{"formula": "As1 Ce1 Mn1 O5", "sg": "C2/c, #15", "xc": "r2SCAN+U", "minimum arsenic–oxygen bond distance d_min [Å]": 1.68, "minimum manganese–oxygen bond distance d_min [Å]": 1.90, "minimum cerium–oxygen bond distance d_min [Å]": 2.25}
{"formula": "Co1 Ir1", "sg": "Pmmn, #59", "xc": "DFT (r2SCAN)", "computed SOC-corrected band gap [eV]": 0.00}
{"formula": "C₇H₆Cl₂N₂O", "sg": "P2₁/c, #14", "xc": "r2SCAN+rVV10", "electron m* at 12° relative to [101] [mₑ]": 3.3, "electron mass parallel to the b-axis [mₑ]": 4.2, "electron effective mass along [101̄] [mₑ]": 5.5}
{"formula": "LaRhGa2", "sg": "Cmcm", "xc": "DFT (r2SCAN)", "ε″ (interband, 3 eV)": 13, "ε″ (interband, 5 eV)": 8.3}
{"formula": "RaLuSi4N7", "sg": "P63mc", "xc": "DFT (r2SCAN)", "energy above hull (E_hull) [meV/atom]": 0.0, "cohesion energy [eV atom⁻¹]": 5.90, "density [g/cc]": 6.51, "ΔEf with SOC [eV atom⁻¹]": -1.439}
{"formula": "I6 Na2 Te1", "sg": "R3̄, #148", "xc": "hybrid DFT (HSE06)", "computed lowest direct bandgap [eV]": 2.68, "computed SOC-corrected band gap [eV]": 2.14, "computed spin-orbit-corrected direct band-gap energy [eV]": 2.24}
{"formula": "O1 Sn1 Ti3", "sg": "Pm3̄m, #221", "xc": "DFT (r2SCAN)", "Re(ε) at 633 nm": -8.8, "Im(ε) at 633 nm": 18}
{"formula": "F6 Ni1 Pt1", "sg": "R3̄, #148", "xc": "hybrid DFT (HSE06)", "computed lowest direct bandgap [eV]": 4.38, "computed SOC-corrected band gap [eV]": 4.19}
{"formula": "Co2Al3", "sg": "I4/mmm", "xc": "DFT (r2SCAN)", "volume scaling exponent of the magnetic moment": 1.50, "incompressibility K [GPa]": 160}
{"formula": "B2 Mn1 Ru5 Sc2", "sg": "P4/mbm, #127", "xc": "DFT (r2SCAN)", "EFG tensor eigenvalue Vzz for Sc [×10²¹ V/m²]": 2.39, "scandium electric field gradient (EFG) asymmetry parameter": 0.93, "Sc quadrupolar coupling magnitude [MHz]": 12.7, "highest pure quadrupole resonance frequency of scandium [MHz]": 2.47, "EFG tensor eigenvalue Vzz for Mn [×10²¹ V/m²]": -2.33, "manganese electric field gradient (EFG) asymmetry parameter": 0.00}
{"formula": "UO2At", "sg": "Cmcm", "xc": "r2SCAN+rVV10", "energy above hull (E_hull) [meV/atom]": 55, "density [g/cc]": 8.42, "ΔEf with SOC [eV atom⁻¹]": -2.743}
{"formula": "Ag1 Ga2 Mg3", "sg": "P4/mmm, #123", "xc": "DFT (r2SCAN)", "unscreened Drude plasma frequency ħω_p [eV]": 8.55, "lowest of the three principal unscreened plasma energies [eV]": 7.68, "lowest plasmon energy [eV]": 12.47, "plasmonic figure of merit −ε′/ε″ at 633 nm": 2.6, "solar absorptance at zero transmittance [%]": 14, "T_vis of a 10 nm film [%]": 28}